First-principles data

[DFT-HSE06] tetragonal AgGaGeS4 (I-4, No. 82), Ge on the Ga site (remark: further charges may be stable): charge-state transition level (1+/1−) referenced to the VBM = 2.24 eV, charge-state transition level (1+/1−) under the CBM = 0.83 eV
[r2SCAN+U] Ruddlesden-Popper Ca2MnO4 (I4_1/acd, No. 142), (001) surface, O-terminated, with Ca beneath: mean tensile surface stress (τ11 + τ22)/2 = 2.1 N/m
[r2SCAN+rVV10 with HSE06 band edges] orthorhombic Bi2La4S9 (Pnma, No. 62), interstitial H, in the growth that favours it most: charge-state +1 formation energy (EF at the VB maximum) = 0.21 eV, charge-state -1 formation energy (EF at the VB maximum) = 2.07 eV
[r2SCAN with HSE06 band edges] α-Ga2O3 (R-3c), Ga vacancy, in the growth that favours it most: energy of defect formation with the Fermi level at the gap centre = 4.62 eV
[DFT-r2SCAN] Chevrel-phase Mo3Se4, (10-11) surface, Se-terminated, with Se and Mo beneath: shift of the outer Se atoms toward the vacuum, relative to the slab midplane = 0.00 Å
[DFT-HSE06] HfZrO4 (Pc), Ga on Hf's site next to Sr on Hf's site, an ordered alloy (remark: the host may rearrange around Ga_Hf–Sr_Hf(0); the host may rearrange around Ga_Hf(+1); the host may rearrange around Sr_Hf(+2)): binding energy Eb for Fermi level at the host's own trapped hole's level (positive means attraction) = 0.38 eV
[r2SCAN with HSE06 band edges] tetragonal La5Li5N12Si4 (P-4b2, No. 117), Li on the La site, site 2d at 0 0.5 0.5 (remark: further charges may be stable): charge-state transition level (1−/2−) referenced to the VBM = 1.05 eV, charge-state transition level (1−/2−) under the CBM = 2.49 eV
[DFT-r2SCAN] tetragonal rutile O2Sn, Sn vacancy defect paired with a Nb substitutional on Sn (remark: the host may rearrange around Nb_Sn–v_Sn(0); Nb_Sn–v_Sn can rearrange into a lower defect; the host may rearrange around v_Sn(-1); v_Sn can rearrange into a lower defect): binding energy Eb for (Nb_Sn–Vac_Sn)⁰ from Nb_Sn¹⁺ + Vac_Sn¹⁻ (positive means attraction) = 2.17 eV
[r2SCAN+rVV10] tetragonal Sc5Te4 (I4/m, No. 87), (100) surface, Te-terminated, with Sc beneath: work function Φ = 3.18 eV
[r2SCAN+rVV10] YInTe3 (Ama2): exfoliation energy per unit area = 10.5 meV Å⁻², per-atom exfoliation energy = 34 meV/atom, exfoliation energy from a more stable stacking = 14.8 meV Å⁻²
[DFT-r2SCAN] BiCu3S4 (I-42m), (110) surface, ending in S over 2 Cu and, on the other side, ending in BiCuS2 over S: mean specific surface energy = 0.32 J m⁻², average tensile surface stress (τ11 + τ22)/2 = 0.5 N/m
[DFT-HSE06] monoclinic AgAsO5Sn (C2/c, No. 15), (11-1) surface, Ag-terminated, with O beneath, from the bulk band edges: E_vac − E_CBM = 5.26 eV
[DFT-r2SCAN] orthorhombic C3Nb2Zr (Immm, No. 71), (101) surface, ZrC-terminated, with NbC beneath and, on the other side, NbC-terminated, with NbC beneath: mean specific surface energy = 2.36 J m⁻², average tensile surface stress (τ11 + τ22)/2 = 1.0 N/m
[r2SCAN with HSE06 band edges] tetragonal BeHgS2 (I-42d, No. 122), La substitutional on Hg, in the growth that favours it most (remark: further charges may be stable): energy of defect formation with the Fermi level at the gap centre = 1.45 eV
[DFT-r2SCAN] orthorhombic EuNi2P4 (Fddd, No. 70), (111) surface, Eu-terminated, with 2 P beneath: mean tensile surface stress (τ11 + τ22)/2 = 0.3 N/m
[r2SCAN with HSE06 band edges] CsTa3O6(SeO3)2 (P-3m1), interstitial Cs, in the growth that favours it most (remark: further charges may be stable): charge-state +1 formation energy (EF at the VB maximum) = 0.00 eV